First-principles data

pentatitanium trisilicide (Ti5Si3) (space group P6_3/mcm), Co diffusing by the vacancy mechanism, occupying the Ti lattice site, associated with a missing Ti atom by PBEsol on r2SCAN geometries => magnetic moment of Co (in the lowest state) 0.0 μB
the reaction TiCpCl3* → TiCl3* + (Cp)* on Si-terminated C54-TiSi2(111) precovered with 8.8 Cl per nm², 1.36 nm² cell by r2SCAN+rVV10//rev-vdW-DF2 (remark: the same calculation in rev-vdW-DF2 missed its lab check on clean surfaces' barriers; the surface itself rearranges; counts from the reactant's rearranged layer; the top may be too high, as its layer is in a higher form than the reactant's; the search may have missed a lower arrangement of the layer; may include a further rebuilding of the surface; a lower path may have been missed; only an estimate, as no saddle converged) => energy of the transition state relative to the gas-phase reactant 3.46 eV
InF3(01-12), ligand transfer F* + SiHCl(CH3)2 → Cl* + SiHF(CH3)2, which hands Cl to a top In atom (originally bonded to 6 F), 1.17 nm² cell by HSE06-D3(BJ)//r2SCAN+rVV10 (remark: r2SCAN+rVV10 missed its lab check on barriers) => activation barrier (from the adsorbed state) 0.23 eV, transition-state energy (relative to the separated reactants) -0.28 eV, reverse barrier (from the adsorbed products) 0.94 eV, overall barrier (largest rise from any state to a later one, desorption included) 0.48 eV
amorphous HfO2 with 6.7 OH/nm², full inhibitor layer of 2,2,6,6-tetramethyl-3,5-heptanedione (enol) (bound by Hthd + OH* → C11H19O2* + H2O), 1.19 nm² periodic slab, molecular surface concentration 1.7 nm⁻² by r2SCAN+rVV10 (remark: one patch of a glass that a learned potential made) => highest occupied level of the slab (relative to vacuum) -4.68 eV, lowest unoccupied level of the slab (relative to vacuum) -2.02 eV
C vacancy near the interface of SiO2 on 4H-SiC(11-20), in 4H-SiC, 5.3 Å from interface 2, site coordinated by 4 Si by hybrid DFT (HSE06) (remark: one site in one model; this method missed its lab check) => transition level above valence band of amorphous SiO2 (+1/0) 3.72 eV, transition level below conduction band of amorphous SiO2 (+1/0) 3.75 eV, transition level above valence band of 4H-SiC (0/-2) 2.79 eV, transition level below conduction band of 4H-SiC (0/-2) 0.34 eV, transition level above valence band of amorphous SiO2 (0/-2) 4.92 eV, transition level below conduction band of amorphous SiO2 (0/-2) 2.55 eV
Langmuir–Hinshelwood step RuOF4* + AlH3* → AlH3F* + RuOF3* on Ru(0001) by RPBE//rev-vdW-DF2 (remark: this method puts whole depositions too far uphill) => reaction energy (each species adsorbed separately) -2.56 eV
(001)-(2×1) surface of Ge0.875Sn0.125 strained to germanium (−1.9%), hydrogen-terminated away from the reaction site, reaction Ge2H6(g) → GeH3* + GeH3* (dissociative adsorption) at the two atoms of one dimer (bare Ge and bare Ge), lateral cell area of 2.56 nm² by transition-state theory on r2SCAN+rVV10 (remark: this method missed its lab check on barriers; one random arrangement of the alloy) => log10 of the rate of crossing the barrier in s⁻¹ (from the gas at 1 Torr, per free site, 300 °C) 0.1, log10 of the rate of crossing the barrier in s⁻¹ (from the gas at 1 Torr, per free site, 400 °C) 0.3, log10 of the rate of crossing the barrier in s⁻¹ (from the gas at 1 Torr, per free site, 500 °C) 0.4, log10 of the rate constant of crossing the barrier in s⁻¹ (from the adsorbed state, 300 °C) 6.8, log10 of the rate constant of crossing the barrier in s⁻¹ (from the adsorbed state, 400 °C) 7.6, log10 of the rate constant of crossing the barrier in s⁻¹ (from the adsorbed state, 500 °C) 8.2
V_O with added H near the a-HfO2/a-InGaZnO4 interface, d_int = 5.7 Å (in a-HfO2, from interface #1) by TASK (remark: one site in one model; shallow levels aren't counted; the passivant doesn't stay bonded at the defect; includes a wider rearrangement of the stack) => stable charge across the gap of amorphous InGaZnO4 3 e
gas-phase reaction [Ga(OMe)3]2 → 2 Ga(OMe)3 by a collision-limit estimate on ωB97M-V//PBE0-D3(BJ) (remark: not checked against measurements) => log10 of an upper bound on the high-pressure rate constant in s⁻¹ (200 °C) -2.8, log10 of an upper bound on the high-pressure rate constant in s⁻¹ (300 °C) 1.1, log10 of an upper bound on the high-pressure rate constant in s⁻¹ (400 °C) 3.8
As2Se3 (space group C2/m), interstitial Na by DD-RSH-CAM + a hydrogenic model with r2SCAN's band mass (remark: a lower state may be missing; this method missed its lab check) => transition level above valence band (+1/0) 0.94 eV, transition level below conduction band (+1/0) 0.00 eV
amorphous Si3N4 with 4.3 NH2 and 4.3 NH per nm², reaction [C2F3O2]* + HfCl4 → Cl* + [C2F3O2]HfCl3 at a full inhibitor layer of CF3COOH (bound by CF3COOH + NH2* → C2O2F3* + NH3; 3.4 per nm²), 1.16 nm² cell, gas at 10 Pa by transition-state theory on rev-vdW-DF2//r2SCAN+rVV10 (remark: not checked against measurements; its edge-sharing tetrahedra may be unusually reactive; one patch of a glass that a learned potential made; the slab has a lower form; with estimated vibrations) => log10 of the net rate per site in s⁻¹, ignoring competing reactions (150 °C) -15.8, log10 of the net rate per site in s⁻¹, ignoring competing reactions (250 °C) -13.1, log10 of the net rate per site in s⁻¹, ignoring competing reactions (350 °C) -11.3
gaseous Co(SiH3)2(CO)3 by ωB97X-D3(BJ) => dipole moment 1.97 D
bcc-Mo Σ11[1-10](332) STGB with Ti impurities, with 1.07 solute atoms per square nanometre by DFT-PBEsol (remark: the same calculation in r2SCAN missed its lab check; the solute's site lies off the boundary plane) => segregation energy from its most stable site in bulk Mo (negative if bound) (most stable site) 0.13 eV
Al3N4Y (space group Cm), Co in an interstitial position, ordered structure, atoms exchanged with the bulk elements by r2SCAN with HSE06 band edges (remark: a lower state may be missing; not checked against measurements) => formation energy with Fermi level in mid gap 2.07 eV, most stable charge with Fermi level in mid gap 1 e
freestanding (001)-oriented ZrO2 thin film 6 cation layers thick, cut from the ferroelectric orthorhombic Pca2_1 phase, polar direction c, strained +3% along both in-plane directions, compensating ions added per 28 Å² cell: 1 OH⁻ on the positive side, 1 H⁺ on the negative side by HSE06 on r2SCAN+rVV10 geometries (remark: not checked against measurements; includes the effect of the field from its faces' net charge) => excess energy per surface area (mean of both faces, relative to the equally strained crystal and free H2O at 0 K) 1.149 J/m², energy relative to the bulk monoclinic (P21/c) phase without strain and free H2O at 0 K 481.8 meV per cation
a-InGaZnO (In:Ga:Zn = 2:2:1), O atom (bonded to 1 In, 1 Ga and 1 Zn; 3.90 Å from the defect) at interstitial H (charge +1; as a hydroxyl; nearest metals In at 2.3 Å, In at 2.6 Å, In at 2.7 Å, In at 2.7 Å and Ga at 3.0 Å) by LAK on r2SCAN geometries (remark: such values missed their lab check; a learned potential made the glass; includes a lasting rearrangement of the glass) => quadrupole coupling C_Q of ¹⁷O 3.73 MHz
gas-phase reaction SnF4(PH3) → SnF4 + PH3 by a collision-limit estimate on ωB97M-V//PBE0-D3(BJ) (remark: not checked against measurements) => log10 of an upper bound on the high-pressure rate constant in s⁻¹ (200 °C) 11.0, log10 of an upper bound on the high-pressure rate constant in s⁻¹ (300 °C) 12.0, log10 of an upper bound on the high-pressure rate constant in s⁻¹ (400 °C) 12.7
amorphous InGaZnO4, Zn atom (bonded to 4 O; 3.61 Å from the defect) at an O vacancy holding one H (charge -1; as H on metal; the missing O was bonded to 2 Ga and 1 Zn; nearest metals Ga at 1.6 Å, Zn at 1.6 Å, Ga at 1.9 Å, Zn at 3.6 Å and Ga at 3.8 Å) by DFT (r2SCAN) (remark: not checked against measurements; a learned potential made the glass; metals trap two of the electrons, and in HSE06 such forms are almost never as stable as charge +1; includes a lasting rearrangement of the glass; without the cell's charged background, about 0.2 eV higher per unit of positive charge; with the core hole its sign may differ) => initial-state Zn 1s binding-energy shift (relative to its element's mean in the defect-free film) -0.11 eV, initial-state Zn 1s binding-energy shift (relative to the same atom without the defect) 0.03 eV
HfO2/SiO2 on Si(110), Si atom (bonded to 3 O at 1.62 to 1.64 Å and 1 Si at 2.31 Å; 1.3 Å from the defect's centre; 2.1 Å into the amorphous SiO2 from the Si/SiO2 interface at the channel's upper face) at an O vacancy (charge 0; 2.5 Å into the amorphous SiO2 from the Si/SiO2 interface at the channel's upper face) in a stack by HSE06 ΔSCF (remark: atoms' shifts narrowly missed their lab check; one small model of the interface; the frozen core made Si's shifts 12% too large in test molecules; includes this model's interface dipole) => core-level Si 2p binding-energy shift (relative to the mean line inside the Si without the defect) 2.72 eV
gas-phase electron-impact dissociative ionization e + CF3OCHF2 → CF3OCF2⁺ + H + 2e, parent molecule: difluoromethyl trifluoromethyl ether by r2SCAN-D4//ωB97X-D3(BJ) => thermochemical threshold energy at 0 K 12.33 eV
reaction MoCl* → Mo* + Cl* on Si-terminated tetragonal MoSi2(112) precovered with 7.3 Si per nm², lateral cell area: 1.24 nm² by rev-vdW-DF2 (remark: the saddle has no imaginary mode on a rigid slab; the surface itself rearranges; the layer rearranges into a higher form than its reference, and a lower one may exist; the search may have missed a lower arrangement of the layer) => Mo-Cl distance in the transition state (breaking bond) 2.56 Å, net Bader charge on the adsorbate in the transition state -0.25 e, zero-point correction to the forward barrier -0.01 eV
gaseous Ir(O2CH)⁺, doublet, cation of: (formato)iridium by ωB97X-D3(BJ) => zero-point energy 0.662 eV, lowest harmonic wavenumber 384 cm-1, highest harmonic wavenumber 3196 cm-1
organosilicate glass (SiCOH) with CH3/Si = 1/3 (Si30C10O55H30 model), reaction Si-O + HF → Si-F + H-O of one molecule with one Si-O bond, for one 1.63 Å Si–O bond chosen for its low-energy transition state, attacked Si coordinated by 4 O, leaving O by 2 Si, Si–O–Si angle 127° by transition-state theory on r2SCAN+rVV10 (remark: not checked against measurements; the glass is a bond-switching model; no tunnelling or back reaction) => log10 of the prefactor in s⁻¹ (including the zero-point term, 25 °C) 13.1, log10 of the rate constant in s⁻¹ (once the molecule is beside the bond, 400 °C) 3.8, log10 of the rate per bond in s⁻¹ (in equilibrium with the gas at 1 bar, 400 °C) 1.2, log10 of the prefactor in s⁻¹ (including the zero-point term, 400 °C) 12.2, log10 of the rate constant in s⁻¹ (once the molecule is beside the bond, 900 °C) 7.1, log10 of the rate per bond in s⁻¹ (in equilibrium with the gas at 1 bar, 900 °C) 3.1
amorphous Al2O3 with 7.2 OH/nm², tetrakis(dimethylamido)hafnium adsorbed on a full inhibitor layer of bis(dimethylamino)dimethylsilane (bound by SiMe2(NMe2)2 + H* → SiC4H12N* + C2H7N; 1.8 per nm²), less one molecule per cell,, at a gas pressure of 10 Pa, in a 1.11 nm² simulation cell by transition-state theory on rev-vdW-DF2//r2SCAN+rVV10 (remark: not checked against measurements; crowded by its periodic images; one patch of a glass that a learned potential made; the slab has a lower form; with estimated vibrations) => log10 of the equilibrium fractional coverage by the intact molecule, ignoring reactions (250 °C) -7.1